Simulation summary

| Crystal | Space group | Case | Theory | Remark | Principal ⁹⁵Mo hyperfine value (smallest in size) [MHz] | Principal ⁹⁵Mo hyperfine value (middle in size) [MHz] | Principal ⁹⁵Mo hyperfine value (largest in size) [MHz] | Core-polarization part of the isotropic ⁹⁵Mo hyperfine coupling [MHz] |
|---|---|---|---|---|---|---|---|---|
| alpha-Al2O3 | #167 | Mo replacing Al (Mo_Al), charge 0, spin 3/2, about C3 symmetry, nucleus: Mo with 6 O at 2.03 to 2.08 Å, part of the defect and with the most spin | HSE06 | transition-metal guests' couplings missed their lab check; the orbital term is left out, and may be large | 90.8 | 92.5 | 92.5 | 16.6 |